Simulation summary

Task: estimate the PBEsol on HSE06 geometries result for an O vacancy (charge 0; 6.8 Å into the amorphous In3GaZn2O8 from the interface; nearest its centre are O at 1.5 Å, Zn at 1.6 Å and Zn at 2.0 Å) in a stack of amorphous In₃GaZn₂O₈ with an amorphous Al₂O₃ overlayer (remark: atoms' shifts narrowly missed their lab check; one small model of the interface; includes a wider rearrangement of the stack; atoms move off their sites).
Answer: initial-state O 1s XPS shift produced by the defect at a single atomic site 1.5 Å from its center -0.41 eV, initial-state Zn 2p XPS shift produced by the defect at a single atomic site 1.6 Å from its center 0.39 eV, initial-state Zn 2p XPS shift produced by the defect at a single atomic site 2.0 Å from its center 0.34 eV, initial-state O 1s XPS shift produced by the defect at a single atomic site 2.5 Å from its center 0.00 eV, initial-state Ga 2p XPS shift produced by the defect at a single atomic site 2.6 Å from its center -0.49 eV and initial-state Zn 2p XPS shift produced by the defect at a single atomic site 2.6 Å from its center -0.02 eV